Computed values

Formula & Space group & Case & Theory & Remark & Result \\
\hline
β-Si₃N₄(0001) functionalized with NH₂ at 6.0/nm² and NH at 6.0/nm² & - & band of the symmetric N-H stretch of weakly hydrogen-bonded NH2 bonded to Si (4 modes per cell) at the reacting site after the step N-H* + MoF6 → N-MoF5* + HF, 1.5 nm² surface cell & r2SCAN+rVV10 & such values missed their lab check in r2SCAN+rVV10; the product may have lower forms; rough for a hydrogen-bonded group & anharmonic frequency (Morse estimate) 3363 cm⁻¹ \\
4H-SiC & P63mc & Fe on Si's site, 4H polytype, charge 0, spin 2, on the hexagonal site of Si, about Cs symmetry, nucleus: Si with 4 C at 1.86 to 1.89 Å, 3.09 Å from the atom with the most spin, the lower in isotropic coupling's size of 2 such & HSE06 & the isotropic part lacks core polarization & ²⁹Si A-tensor principal component of least magnitude -2.37 MHz; intermediate-magnitude principal value of the ²⁹Si hyperfine tensor -2.90 MHz; ²⁹Si principal hyperfine coupling constant of largest magnitude -5.26 MHz \\
gaseous Ta(NEtMe) & - & name: (ethylmethylamido)tantalum & ωB97X-D3(BJ) & - & charge on the Ta atom from Hirshfeld population analysis (HPA) 0.07 e; Hirshfeld partial charge on the ethylmethylamino group -0.07 e; Hirshfeld atomic spin population of tantalum 1.94; integrated Hirshfeld spin density on the ethylmethylamido ligand 0.06 \\
interstitial H in amorphous In-Ga-Zn oxide (In:Ga:Zn = 5:1:6) & - & charge -1, with H bonded to Zn at 1.60 Å, Zn at 1.72 Å, and 2.66 Å from the nearest O & r2SCAN & a learned potential made the glass; this method's wavenumbers just missed their lab check & harmonic ν_max of H 1697 cm⁻¹; H Bader charge -0.42 e \\
gaseous InF2Cl & - & - & r2SCAN+rVV10 & - & dimer formation energy from two monomers per dimer, negative if bound -2.18 eV \\
bare Ru(0001) & - & reaction CoCp(CO)2 → Co(C5H5)(CO)* + CO* (CoCp(CO)2 = dicarbonyl(cyclopentadienyl)cobalt) at a full inhibitor layer of (dimethylamino)trimethylsilane (bound by SiMe3(NMe2) → SiC5H14N* + ½ H2; 1.9 per nm²), 1.57 nm² cell, gas at 10 Pa & transition-state theory on r2SCAN+rVV10 & not checked against measurements; from a constrained structure, not a true saddle; the inhibitors move aside, over an unknown barrier; the top may be a constrained point on the way into the layer; with estimated vibrations & log10 of the site-normalised net rate (s⁻¹) at 150 °C, parallel reactions not considered -5.7; log10 of the site-normalised net rate (s⁻¹) at 250 °C, parallel reactions not considered -4.9; log10 of the site-normalised net rate (s⁻¹) at 350 °C, parallel reactions not considered -4.2 \\
AlH3(N(CH3)3) adsorbed on Al/Ni-terminated NiAl(110) precovered with 8.5 CO per nm² & - & 0.94 nm² cell & rev-vdW-DF2 & - & smallest bond length between Al of the adsorbate and Ni of the surface 2.46 Å; nearest-neighbour distance from adsorbate Al to surface Al 2.75 Å; smallest bond length between H of the adsorbate and Al of the surface 1.88 Å; smallest bond length between H of the adsorbate and Ni of the surface 1.63 Å; Al–N bond length in the adsorbate 2.04 Å; maximum C–N bond distance in the adsorbate 1.50 Å \\
an O vacancy with added 2 H near the interface of amorphous HfO2 on amorphous InGaZnO4 & - & 6.3 Å into the amorphous InGaZnO4 from interface 1 & r2SCAN & one site in one model; a nearby site is lower; a lower state of another sort isn't counted; a lower structure may be missing; the passivant doesn't stay bonded at the defect; includes a wider rearrangement of the stack; not checked against measurements & total binding energy with respect to 2 isolated H atoms (positive = stable), with the charge state held at +2 5.68 eV; total binding energy with respect to 2 isolated H atoms (positive = stable), Fermi level at the a-InGaZnO₄ valence band edge 9.02 eV; binding energy against dissociation into 2 free H atoms (positive = bound), at EF = EV + Eg/2 of amorphous InGaZnO₄ 7.51 eV; total binding energy with respect to 2 isolated H atoms (positive = stable), Fermi level at the a-InGaZnO₄ conduction band edge 6.00 eV \\
amorphous Si2N2O with 1.7 NH2, 3.4 OH and 3.4 NH per nm² & - & GeH4 adsorbed, 1.18 nm² cell & transition-state theory on rev-vdW-DF2//r2SCAN+rVV10 & not checked against measurements; one patch of a glass that a learned potential made; the slab has a lower form & Arrhenius activation energy of molecular desorption at 250 °C 0.13 eV; log10 of the molecular desorption rate constant in s⁻¹ at 150 °C 12.7; log10 of the molecular desorption rate constant in s⁻¹ at 250 °C 13.0 \\
gas-phase reaction GeCl3(OiPr) → GeHCl3 + Me2CO & - & - & PBE0-D3(BJ) & - & absolute value of the TS imaginary frequency 672 cm⁻¹; dTS(C-H), breaking bond 1.543 Å; dTS(Ge-O), breaking bond 1.995 Å; forming Ge-H bond length in the transition state 1.658 Å \\
gaseous SbF2Br⁻ & - & doublet, anion of: bromodifluoroantimony & ωB97X-D3(BJ) & - & zero-point energy 0.097 eV \\
(010) surface of β-Ga₂O₃, hydroxylated with 5.8 terminal and 5.8 bridging OH groups per nm², following replacement of 11.6 of these groups per nm² with fluorine atoms & - & reaction OH(surface) + 1/2 F2(g) → F(surface) + 1/2 O2(g) + 1/2 H2(g), 1.37 nm² supercell & r2SCAN+rVV10 & not checked against measurements; a rebuilt layer, which a real surface needn't reach & ΔEr averaged over coverage from 0 to this value -0.46 eV \\
the reaction Rh(CH2CHCH)* → Rh* + CH2CHCH* on Rh(111) & - & - & RPBE//rev-vdW-DF2 & - & activation energy from the adsorbed reactant 0.63 eV \\
gas-phase dissociative electron attachment e⁻ + AlH(OtBu) → AlH⁻ + OtBu & - & - & ωB97M-V//ωB97X-D3(BJ) & not checked against measurements & Eth (thermochemical, 0 K) 3.28 eV \\
the gas-phase reaction Sn(Me-amd)2 → Sn(Me-amd) + Me-amd & - & Me-amd: N,N'-dimethylacetamidinato & a collision-limit estimate on r2SCAN-D4//PBE0-D3(BJ) & not checked against measurements & upper limit of log10 k∞ (k∞ in s⁻¹) at 200 °C -11.2; upper limit of log10 k∞ (k∞ in s⁻¹) at 300 °C -5.8; upper limit of log10 k∞ (k∞ in s⁻¹) at 400 °C -1.9 \\
gas-phase ion-pair formation e⁻ + FeCpCl → FeCp⁺ + Cl⁻ + e⁻ & - & - & B2GP-PLYP-D3(BJ)//ωB97X-D3(BJ) & not checked against measurements & Eth (thermochemical, 0 K) 7.88 eV \\